the gas-phase ligand exchange TaF5 + SiCl(CH3)3 → TaClF4 + SiF(CH3)3 by r2SCAN-D4//ωB97X-D3(BJ) (remark: not checked against measurements) → Δ‡H at 298 K (singlet PES, referenced to separated reactants) 28.2 kJ mol⁻¹
gas-phase reaction In(CH3)3 + PH3 → In(CH3)2(PH2) + CH4 by ωB97M-V//ωB97X-D3(BJ) (remark: this method missed its lab check on activation energies) → Δ‡H at 298 K (singlet PES, referenced to separated reactants) 116.8 kJ mol⁻¹
the gas-phase ligand exchange WO2(CH3)Cl + Al(CH3)3 → WO2(CH3)2 + Al(CH3)2Cl by r2SCAN-D4//ωB97X-D3(BJ) (remark: not checked against measurements; the saddle lies below the separated products) → Δ‡H at 298 K (singlet PES, referenced to separated reactants) -48.3 kJ mol⁻¹
gas-phase oxidative addition of SiH2Cl2 to Ir(Me-amd)(CO)2 to give IrH(Me-amd)(SiHCl2)(CO)2, Me-amd: N,N'-dimethylacetamidinate by r2SCAN-D4//ωB97X-D3(BJ) (remark: the same calculation in ωB97M-V missed its lab check on activation energies) → Δ‡H at 298 K (singlet PES, referenced to separated reactants) 18.3 kJ mol⁻¹
the gas-phase silylation WO2Cl2 + Si2Cl6 → WO2(SiCl3)Cl + SiCl4 by PBE0-D3(BJ)//ωB97X-D3(BJ) (remark: not checked against measurements) → Δ‡H at 298 K (singlet PES, referenced to separated reactants) 220.4 kJ mol⁻¹
the gas-phase silylation MoH2(EtCp)2 + SiH4 → MoH2(EtCp)(SiH3) + EtCpH, EtCpH: 1-ethylcyclopentadiene by PBE0-D3(BJ)//ωB97X-D3(BJ) (remark: not checked against measurements; the saddle lies below the separated products; part of the path wasn't followed, so the barrier may be higher) → activation enthalpy ΔH‡ at 298 K for the triplet pathway from isolated reactants 200.2 kJ mol⁻¹
the gas-phase oxidative addition RhCp(CO) + H2S → RhHCp(SH)(CO) by ωB97M-V//ωB97X-D3(BJ) (remark: this method missed its lab check on activation energies) → Δ‡H at 298 K (singlet PES, referenced to separated reactants) -94.2 kJ mol⁻¹
silyl-transfer reaction VCl4 + Si2Cl6 → V(SiCl3)Cl3 + SiCl4 in the gas phase by r2SCAN-D4//ωB97X-D3(BJ) (remark: not checked against measurements) → ΔH‡ (298 K, doublet path, vs. separated reactants) 216.0 kJ mol⁻¹
gas-phase reaction of SnCl4 with CH3CH(CH3)OH to form Sn(CH3CH(CH3)O)Cl3 by proton transfer and HCl elimination by PBE0-D3(BJ)//ωB97X-D3(BJ) (remark: the same calculation in ωB97M-V missed its lab check on activation energies; the saddle lies below the separated products) → Δ‡H at 298 K (singlet PES, referenced to separated reactants) 33.5 kJ mol⁻¹
gas-phase reaction of SnCl4 with HN(CH3)2 to form Sn(N(CH3)2)Cl3 by proton transfer and HCl elimination by PBE0-D3(BJ)//ωB97X-D3(BJ) (remark: the same calculation in ωB97M-V missed its lab check on activation energies; the saddle lies below the separated products) → Δ‡H at 298 K (singlet PES, referenced to separated reactants) 26.4 kJ mol⁻¹
SiH2Cl2 + GeH2 → GeH2ClSiH2Cl (insertion, gas phase) by PW6B95-D3(BJ)//ωB97X-D3(BJ) (remark: the same calculation in ωB97M-V missed its lab check on activation energies) → Δ‡H at 298 K (singlet PES, referenced to separated reactants) -3.8 kJ mol⁻¹
the gas-phase protolysis Ta(CH3)Cl2F2 + HF → TaCl2F3 + CH4 by r2SCAN-D4//ωB97X-D3(BJ) (remark: the same calculation in ωB97M-V missed its lab check on activation energies) → Δ‡H at 298 K (singlet PES, referenced to separated reactants) -7.2 kJ mol⁻¹
gas-phase protolysis RuCp2 + HBr → RuCpBr + CpH by r2SCAN-D4//ωB97X-D3(BJ) (remark: the same calculation in ωB97M-V missed its lab check on activation energies; the saddle lies below the separated products) → Δ‡H at 298 K (singlet PES, referenced to separated reactants) 109.4 kJ mol⁻¹
vapor-phase conversion of SiHCl2CH2CH3 and Zn(C2H5)2 into SiCl2(CH2CH3)2 and ZnH(C2H5) by exchange of ligands by ωB97M-V//ωB97X-D3(BJ) (remark: not checked against measurements) → Δ‡H at 298 K (singlet PES, referenced to separated reactants) 107.9 kJ mol⁻¹
gas-phase oxidative-addition pathway from Pt(PF3)3 + CH4 to PtH(CH3)(PF3)3 by PBE0-D3(BJ)//ωB97X-D3(BJ) (remark: the same calculation in ωB97M-V missed its lab check on activation energies) → Δ‡H at 298 K (singlet PES, referenced to separated reactants) 123.2 kJ mol⁻¹
gas-phase reaction SiH2ClN(CH3)2 + HCl → SiHCl2N(CH3)2 + H2 by r2SCAN-D4//ωB97X-D3(BJ) (remark: the same calculation in ωB97M-V missed its lab check on activation energies) → Δ‡H at 298 K (singlet PES, referenced to separated reactants) 106.0 kJ mol⁻¹
the gas-phase protolysis SiF4 + HN(CH3)2 → SiF3N(CH3)2 + HF by PBE0-D3(BJ)//ωB97X-D3(BJ) (remark: the same calculation in ωB97M-V missed its lab check on activation energies) → Δ‡H at 298 K (singlet PES, referenced to separated reactants) 75.3 kJ mol⁻¹
gas-phase oxidative-addition pathway from Mo(C6H6)(CO)2 + H2O to MoH(C6H6)(OH)(CO)2 by PBE0-D3(BJ)//ωB97X-D3(BJ) (remark: the same calculation in ωB97M-V missed its lab check on activation energies) → Δ‡H at 298 K (singlet PES, referenced to separated reactants) 26.7 kJ mol⁻¹
vapor-phase conversion of SiH2(CH3)2 and BH3 into SiH3CH3 and BH2CH3 by exchange of ligands by r2SCAN-D4//ωB97X-D3(BJ) (remark: not checked against measurements) → Δ‡H at 298 K (singlet PES, referenced to separated reactants) 36.5 kJ mol⁻¹
vapor-phase conversion of GaF3 and SiCl4 into GaClF2 and SiCl3F by exchange of ligands by PW6B95-D3(BJ)//ωB97X-D3(BJ) (remark: not checked against measurements) → Δ‡H at 298 K (singlet PES, referenced to separated reactants) -13.6 kJ mol⁻¹
gas-phase reaction ZrCl3I + HI → ZrCl2I2 + HCl by PBE0-D3(BJ)//ωB97X-D3(BJ) (remark: the same calculation in ωB97M-V missed its lab check on activation energies) → Δ‡H at 298 K (singlet PES, referenced to separated reactants) 20.3 kJ mol⁻¹
gas-phase reaction SiHCl2NH2 + NH3 → SiHCl(NH2)2 + HCl by CCSD(T)//ωB97X-D3(BJ) (remark: the same calculation in ωB97M-V missed its lab check on activation energies; the saddle lies below the separated products) → Δ‡H at 298 K (singlet PES, referenced to separated reactants) 22.1 kJ mol⁻¹
gas-phase oxygen transfer Mo(EtCp)2 + N2O → MoO(EtCp)2 + N2 by r2SCAN-D4//ωB97X-D3(BJ) (remark: the same calculation in ωB97M-V missed its lab check on activation energies; a far lower saddle may exist) → activation enthalpy ΔH‡ at 298 K for the triplet pathway from isolated reactants -23.8 kJ mol⁻¹
SnCl2 + SiCl3 → SnCl + SiCl4 (abstraction, gas phase) by CCSD(T)//ωB97X-D3(BJ) (remark: the same calculation in ωB97M-V missed its lab check on activation energies; its basis overbinds saddles with such heavy atoms, so the barrier is probably too low) → ΔH‡ (298 K, doublet path, vs. separated reactants) -26.5 kJ mol⁻¹